{"formula": "Pt3Ag5", "sg": "#166", "xc": "DFT-HSE06", "calculated bandgap energy [eV]": 0.00}